Computed values

- (0001) facet of LaF$_3$, reaction La* + 3 F* + 3 HCOOH(g) → La vacancy + La(HCOO)3(g) + 3 HF(g) at a top La atom (originally bonded to 9 F), surface area of 1.33 nm² per cell: RPBE//r2SCAN+rVV10 (remark: r2SCAN+rVV10 missed its lab check on which materials etch) overall reaction energy, normalised to the number of atoms removed 3.34 eV
- H-terminated Si(100)-(2×1) with one H per dimer atom, reaction Si-H* + B2H6 → Si-B2H5* + H2 (ligand exchange on a hydrogen-ended surface), A = 1.18 nm² per surface cell: RPBE//r2SCAN+rVV10 (remark: not checked against measurements; other bonds change too) forward reaction barrier from the adsorbed state 1.52 eV, relative energy of the transition state (zero = separated reactants) 1.70 eV, energy barrier of the reverse surface reaction, from adsorbed products 1.34 eV, energetic span δE, max(E$_j$ − E$_i$) with state j after state i, desorption included 1.70 eV
- bare Ru(0001) slab, reaction Hf(NMe2)4 → C8H23HfN4* + H* (by C-H scission; Hf(NMe2)4 = tetrakis(dimethylamido)hafnium) at a full inhibitor layer of CF3COOH (bound by CF3COOH → C2O2F3* + ½ H2; 6.3 per nm²), A = 1.57 nm² per cell: r2SCAN+rVV10 (remark: other bonds change too; the inhibitors move aside, over an unknown barrier) length of the reacting C–H bond in the transition-state structure 1.58 Å, length of the reacting H–Ru bond in the transition-state structure 1.96 Å, length of the reacting C–Ru bond in the transition-state structure 2.51 Å
- tetragonal P42/nmc Hf$_{0.5}$Zr$_{0.5}$O$_2$ with Te substituting 3.12% of the cations, fully relaxed, single Zr$_{16}$Hf$_{15}$TeO$_{64}$ SQS: DFT-LDA (remark: the same calculation in r2SCAN+rVV10 missed its lab check; functionals disagree widely) average low-frequency dielectric constant at constant strain 50.4, smallest eigenvalue of the static ε$_r$ tensor at zero strain change 22.7, intermediate principal static dielectric constant at constant strain 61.8, greatest principal value of the static relative permittivity tensor at zero strain change 66.7
- gas-phase reaction TiCp(OMe)3 + NH3 → TiCp(NH2)(OMe)2 + MeOH: CCSD(T)//PBE0-D3(BJ) (remark: not checked against measurements) ΔrH(298 K) 61.8 kJ/mol
- reaction NH* → H* + N* on Si/Ti-terminated C54-TiSi2(131) (axes a < b < c): harmonic transition-state theory on r2SCAN+rVV10//rev-vdW-DF2 (remark: the same calculation in rev-vdW-DF2 missed its lab check on barriers) log10 of the forward rate coefficient in s⁻¹ at 200 °C -4.0, log10 of the forward rate coefficient in s⁻¹ at 300 °C -1.0, log10 of the forward rate coefficient in s⁻¹ at 400 °C 1.1, log₁₀(k_−1/s⁻¹), reverse step, per site with θ = 1 for each reacting adsorbate, T = 300 °C 0.8
- β-Si$_3$N$_4$(0001) surface with 6.0 NH$_2$ and 6.0 NH groups per nm², C atom (in C13H17HfO; bonded to 3 H and O) of the adsorbed product of the step N-H* + Hf(MeCp)2Me(OMe) → N-Hf(MeCp)2(OMe)* + CH4, adsorption density 0.67 nm⁻²: HSE06 ΔSCF on r2SCAN+rVV10 geometries (remark: its lab check passed, but had no case like this; the product may have lower forms) carbon 1s ionisation energy referred to the adsorbate-free surface's vacuum level after calibration against a single measured line 290.84 eV
- elemental tantalum (Im-3m), H-N interstitial pair, pair at 2.57 Å in a cell of 108 lattice sites, bridged by 2 host atoms, 4 Ta in the first shell of H, 6 in that of N: r²SCAN change in relaxation volume upon pair formation 0.0 Å3, maximum host-atom displacement 0.37 Å, H Bader charge -0.69 e, shortest hydrogen-tantalum distance 1.91 Å, N Bader charge -1.77 e, shortest nitrogen-tantalum distance 2.02 Å
- a free-standing (110) film of 8 cation layers cut from polar orthorhombic (Pca21) ZrO2, polar axis c, with 1 × (O replaced by 2 Cl) on each face per 37 Å² cell: one-shot HSE06 on r2SCAN+rVV10 orbitals and geometries (remark: not checked against measurements; the k-mesh can miss a band edge) mean ionization potential (IP) of the top and bottom surfaces 9.02 eV, EA (average of both surfaces) 3.95 eV, theoretical band gap E$_g$ (counting any surface states) 5.1 eV
- CaZn2 (P63/mmc), r2SCAN structure: GGA-PBEsol v$_F$ (Fermi-surface average) 6.14 ×10⁵ m/s
- a 4-atom Mo cluster on monolayer MoS2, lowest form found, unreacted with the surface: rev-vdW-DF2 (remark: the same calculation in r2SCAN+rVV10 missed its lab check; rests on an intact structure that is metastable against reacting with the surface) average adatom–adatom binding energy per atom of the cluster, isolated-adatom reference (positive = attractive) 2.22 eV, energy cost of splitting off one atom as an isolated adatom 3.55 eV, E$_{form}$ per atom (vs. bulk metal) 2.84 eV, E$_b$/n relative to isolated gas-phase atoms (positive = bound) 3.92 eV, ΔE of fission into supported clusters of size 2 and 2 3.69 eV
- monoclinic (P21/c) Hf0.75Zr0.25O2 with uncompensated vacancies on 3.12% of the O sites, stress-free, one quasi-random Hf24Zr8O62 cell: r2SCAN+rVV10 (remark: not checked against measurements) ΔE relative to the polar Pca2_1 phase -33.2 meV per formula unit
- bare, unpassivated NiSi(010) (space group No. 62, Pnma setting, b shortest), Pt atom (bonded to 4 C, and to Si of the surface) of intact adsorbed Pt(MeCp)Me3, adsorption density 0.89 nm⁻²: PBEsol ΔSCF on r2SCAN+rVV10 geometries (remark: not checked against measurements; the thin slab distorts; the surface is metastable, as it has a lower form; partly dissociated, with a bond stretched by over 18%; at best metastable, as a reacted form is lower; less sure for a transition metal in a compound) core-level Pt 4f7/2 binding-energy shift (relative to Pt bonded to 8 C in gaseous Pt(MeCp)Me3, after adding the adsorbate-free surface's work function) -1.26 eV
- bare Rh(111), Cl atom (bonded to 3 Rh of the surface; one of 2 alike) of the adsorbed product of the step MoO2Cl* → MoO2* + Cl* (earlier: MoO2Cl2 dissociates at its bond to Cl), coverage 1.01 per nm²: RPBE ΔSCF on r2SCAN+rVV10 geometries (remark: its lab check passed, but had no case like this; the product may have lower forms) Cl 2p3/2 core-level binding energy relative to E$_F$ (calibrated against one experimental peak) 198.62 eV
- N(CH$_3$)$_2$ + NH$_3$ → HN(CH$_3$)$_2$ + NH$_2$ reaction with all species adsorbed on N/Ti-terminated TiN(100): rev-vdW-DF2 (remark: this method missed its lab check; a lower minimum lies just before the saddle; the top lies below the separated reactants or products) E$_{act}$ vs. separately adsorbed reactants -0.11 eV
- gas-phase dissociative ionization e⁻ + Si(iBu)F3 → Si(iBu)F2⁺ + F + 2 e⁻: r2SCAN-D4//ωB97X-D3(BJ) (remark: not checked against measurements) reaction threshold energy from thermochemistry at 0 K 13.98 eV
- bare RuAl(110), surface Al atom (bonded to 6 Ru and 3 Al, and to Cl of the adsorbate; level with the adsorbate-free surface's top heavy atom; one of 2 alike) beside reacted SiMe2Cl2 (split into C2H6Si (on Ru) and 2 × Cl (on Al and Ru)), coverage 1.00 per nm²: PBEsol ΔSCF on r2SCAN+rVV10 geometries (remark: its lab check passed, but had no case like this; its calibration, in a metal, may not carry over; other products may be lower) Al 2p3/2 core-level binding energy relative to E$_F$ (calibrated against one experimental peak) 72.27 eV
- non-crystalline SiO$_2$ with 4.1 surface OH groups per square nanometer, tricarbonyl(1,3-cyclohexadiene)ruthenium adsorbed on a full inhibitor layer of butylphosphonic acid (bound by BuPO3H2 + OH* → PC4H10O3* + H2O; 3.4 per nm²), A = 1.45 nm² per cell: r2SCAN+rVV10 (remark: not checked against measurements; one patch of a glass that a learned potential made; the slab has a lower form) molecular adsorption energy (negative if bound) -0.77 eV
- gas-phase dissociative ionization e⁻ + InMe2(NEtMe) → InMe2 + NEtMe⁺ (rearranged) + 2 e⁻: PBE0-D3(BJ)//ωB97X-D3(BJ) (remark: not checked against measurements) reaction threshold energy from thermochemistry at 0 K 7.79 eV
- single-layer h-BN (no substrate) with C_B next to V_N: dielectric-dependent range-separated hybrid r2SCAN (remark: the conduction band edge is a weakly bound state; an unsure charge correction; such values missed their lab check) (-/2-) level's depth below the conduction band minimum 0.23 eV
- gas-phase dissociative electron attachment e⁻ + InCl(NEt2) → In(NEt2)⁻ + Cl: r2SCAN-D4//ωB97X-D3(BJ) (remark: not checked against measurements) reaction threshold energy from thermochemistry at 0 K 2.42 eV
- Ti_Al at the metastable Σ5 (310)[001] STGB in θ-CuAl$_2$, 0.91 nm² per solute atom: r²SCAN (remark: not checked against measurements) E$_{seg}$ at the most stable segregation site, relative to a substitutional site in bulk CuAl$_2$ (negative if bound) -0.79 eV
- surface reaction Al(CH$_3$CH(CH$_2$)CH$_3$)2Cl(ads) → Al(CH$_3$CH(CH$_2$)CH$_3$)2(ads) + Cl(ads) on RhAl(110) with mixed Al/Rh termination: optB88-vdW//rev-vdW-DF2 (remark: the same calculation in rev-vdW-DF2 missed its lab check; an adsorbate has partly split) activation energy from the adsorbed reactant 0.23 eV
- reaction AlCpCl* → AlCl* + (Cp)* on Al-terminated γ-TiAl(110): harmonic transition-state theory on RPBE//rev-vdW-DF2 (remark: the saddle has no imaginary mode on a rigid slab) log10 of the forward rate coefficient in s⁻¹ at 200 °C 8.3, log10 of the forward rate coefficient in s⁻¹ at 300 °C 9.1, log10 of the forward rate coefficient in s⁻¹ at 400 °C 9.6, log₁₀(k_−1/s⁻¹), reverse step, per site with θ = 1 for each reacting adsorbate, T = 300 °C 9.6
- elementary step SiCl$_2$CH$_3$* → CH$_3$* + SiCl$_2$* over silicon-terminated ZrSi$_2$(021) indexed with c < a < b: harmonic transition-state theory on optB88-vdW//rev-vdW-DF2 (remark: the same calculation in rev-vdW-DF2 missed its lab check on barriers) log10 of the forward rate coefficient in s⁻¹ at 200 °C -5.1, log10 of the forward rate coefficient in s⁻¹ at 300 °C -2.1, log10 of the forward rate coefficient in s⁻¹ at 400 °C 0.1, log₁₀(k_−1/s⁻¹), reverse step, per site with θ = 1 for each reacting adsorbate, T = 300 °C -3.5
- non-crystalline In–Ga–Zn oxide with [In]:[Ga]:[Zn] = 1:3:6, O atom (bonded to 1 Ga and 3 Zn; 3.61 Å from the defect) at an O vacancy holding one H (charge -1; as H on metal; the missing O was bonded to 1 Ga and 2 Zn; nearest metals Ga at 1.5 Å, Zn at 1.7 Å, Zn at 1.8 Å, Zn at 2.7 Å and Ga at 3.3 Å): r²SCAN (remark: such values missed their lab check; a learned potential made the glass; metals trap two of the electrons, and in HSE06 such forms are almost never as stable as charge +1; the sign means little, as η is near 1) ¹⁷O C_Q 1.30 MHz, asymmetry parameter η of the electric field gradient tensor 0.95
- polar orthorhombic (Pca21) Hf0.5Zr0.5O2 with Ca on 3.12% of the cation sites and compensating vacancies on 1.56% of the O sites, (111) film at +1% biaxial strain, one quasi-random Zr16Hf15CaO63 cell: DFT-LDA (remark: not checked against measurements) unit-cell parameter a 5.218 Å, cell length b 5.026 Å, c-axis length 5.049 Å
- amorphous Ga-Zn-O with Ga:Zn = 1:2, O atom (neighbours Ga at 1.81 Å (which has 4 O), Ga at 1.88 Å (3 O), Zn at 1.93 Å (4 O); 2.65 Å from the defect) at an O vacancy (charge +1; the missing O was bonded to 2 Ga and 2 Zn; nearest metals Ga at 1.7 Å, Zn at 2.4 Å, Zn at 2.7 Å, Ga at 2.9 Å and Zn at 3.3 Å): LAK on r2SCAN geometries (remark: a learned potential made the glass; it may ionize in a larger cell; this form is never the stable one in HSE06) s-orbital spin population in the atom's PAW sphere 0.008 electrons, p spin population ρ$_p$ inside the atom's PAW sphere 0.062 electrons
- one He atom on free-standing monolayer 1H-MoS2 with one Mo vacancy: rev-vdW-DF2 on r2SCAN+rVV10 geometries (remark: r2SCAN+rVV10 missed its lab check on the few such cases measured; partly strain, at r2SCAN+rVV10's lattice constant) saddle-point energy for passage through the sheet, referenced to the gas phase 1.37 eV, through-plane migration barrier (physisorbed state → TS) 1.38 eV, barrier from the energy minimum inside the pore to the highest point along the translocation pathway 0.64 eV
- one Na atom on free-standing pristine monolayer 1H-MoS$_2$, at 2% biaxial tension, at the highest point of the minimum-energy path through the sheet: r2SCAN+rVV10 structural deformation energy of the sheet 6.30 eV
- a-InGaZnO$_4$ obtained at a quenching rate of 3 K ps⁻¹, O atom (bonded to 2 Ga and 2 Zn at 1.91 to 2.14 Å), melt-quench model no. 7, without defects: HSE06 on r2SCAN geometries (remark: such values missed their lab check; a learned potential made the glass) ¹⁷O C_Q 3.43 MHz
- reaction TaH3(cyclo[CCHCHCHCH])(Cp)* → TaH3(Cp)* + cyclo[CCHCHCHCH]* on Si-terminated TaSi2(10-12): harmonic transition-state theory on optB88-vdW//rev-vdW-DF2 (remark: the same calculation in rev-vdW-DF2 missed its lab check on barriers; the barrier may be too low, as DFT didn't follow the whole path) log10 of the forward rate coefficient in s⁻¹ at 200 °C 7.1, log10 of the forward rate coefficient in s⁻¹ at 300 °C 8.2, log10 of the forward rate coefficient in s⁻¹ at 400 °C 9.0